DFT results

α-cristobalite SiO2(101) with 4.9 Si-H per nm², etch step (*O)3SiH + HF(g) + HF(g) → (*O)2SiHF + *OH + HF(g) (HF breaking the Si-O back bond, with a second HF as the proton's relay), simulation cell of 1.63 nm² / r²SCAN+rVV10 (remark: this method missed its lab check on barriers) / ΔE‡ relative to the adsorbed reactants 0.85 eV / E(TS) − E(separated reactants) 0.07 eV / energy barrier for the back reaction from the adsorbed product complex 0.42 eV / overall E_a (max. rise from any state to a later one, incl. desorption) 0.85 eV
V_O in an amorphous-HfO2 stack between TaN(001) electrodes, distance to the outermost electrode plane 1.9 Å, interface 2, neighbours: 2 Hf, 1 Ta, sheet density 8.0×10¹³ cm⁻² / LAK (remark: one site in one model; the defect moves or rebonds away from this site) / electron transfer to the electrode from the defect (QTAIM/Bader), number of electrons 1.06
O vacancy near the amorphous HfO2/amorphous In2O3 interface, 1.3 Å into the amorphous In2O3 from interface 1, total charge +2, reaction: H in the O vacancy + H on a nearby anion → the vacancy + H2 / r²SCAN + transition-state theory with a kT/h prefactor (remark: one path at one site in one model; the reactants have a lower arrangement; not checked against measurements) / base-10 logarithm of the zero-point-corrected forward rate in s⁻¹ at 125 °C 8.4 / base-10 logarithm of the zero-point-corrected forward rate in s⁻¹ at 400 °C 10.5
an interstitial N2 molecule in amorphous InGaZnO4 of low density (5.24 g/cm³), at a site beside a void where it rests at charge 0 as an N2 molecule, with N bonded to Zn at 2.26 Å, and N bonded to no metal, Fermi level at the conduction band minimum, against N2 gas / DD-PBE0 (remark: a learned potential made the glass; not checked against measurements; without dispersion; one site in one model) / defect formation energy, q = 0 0.19 eV
gas-phase reaction SiH(CH3)3 → Si(CH3)2 + CH4 / PBE0-D3(BJ) (remark: the same calculation in ωB97M-V missed its lab check on main-group barriers) / Eyring activation enthalpy at 298 K (single step) 304.3 kJ/mol / activation entropy of an individual reaction step at 298 K and 1 bar 13 J/(mol K)
oxo-transfer reaction OsO4 + CO → OsO3 + CO2 in the gas phase / PBE0-D3(BJ)//ωB97X-D3(BJ) (remark: the same calculation in ωB97M-V missed its lab check on activation energies; spin-contaminated) / 298 K activation enthalpy for the singlet channel measured from the separated-reactant asymptote 138.4 kJ/mol
oxo-transfer reaction MoOCl3 + CO → MoCl3 + CO2 in the gas phase / ωB97X-D3(BJ) / activation entropy at 298 K and 1 bar (from separated reactants, quartet path) -147.3 J/(mol K) / zero-point contribution to the activation enthalpy (from separated reactants, quartet path) 2.3 kJ/mol
tungsten disilicide (space group I4/mmm, no. 139), H atoms randomly occupying interstitial sites, 5.8 for every 100 atomic sites of the perfect crystal / GGA-PBEsol / smallest nearest-neighbour separation between hydrogen atoms 2.03 Å / smallest separation between any hydrogen atom and its nearest tungsten neighbour 1.84 Å / smallest separation between any hydrogen atom and its nearest silicon neighbour 1.71 Å / smallest nearest-neighbour separation between tungsten atoms 3.18 Å / smallest separation between any tungsten atom and its nearest silicon neighbour 2.47 Å / smallest nearest-neighbour separation between silicon atoms 2.45 Å
Rh(111) with 9.1 F/nm² on the terrace, etch step *RhF + *F → RhF2(g) (the Rh is an adatom, and takes F from the terrace), surface area of 0.99 nm² per cell / rev-vdW-DF2//r²SCAN+rVV10 (remark: not checked against measurements; another form of the site takes a further ligand with no barrier; its electronic state is in doubt; r2SCAN+rVV10's magnetism here may be an artefact) / activation barrier 0.01 eV / energy barrier of the back reaction from the adsorbed products 0.96 eV
gaseous NCl, name: nitrogen monochloride / ωB97M-V without VV10//ωB97X-D3(BJ) (remark: not checked against measurements) / isotropic static electronic polarizability 3.41 Å³
chlorine-terminated Si(001)-2×1 surface, reaction SiH4(g) + Cl* → H* + SiH3Cl(g) (exchange with a surface group; the two bonds swap partners) at a surface Ge atom next to Si, A = 2.36 nm² per surface cell / HSE06-D3(BJ)//r²SCAN+rVV10 (remark: not checked against measurements; includes a rearrangement after desorption; other bonds change too) / desorption energy of the gas-phase product 0.00 eV
W substituting for Si at the (112)[1-10] symmetric tilt grain boundary in C11b MoSi2, one solute atom per 0.82 nm² / GGA-PBEsol (remark: not checked against measurements; the solute relaxes over 1 Å off that site) / E_seg at the most stable segregation site, relative to a substitutional site in bulk MoSi2 (negative if bound) -2.52 eV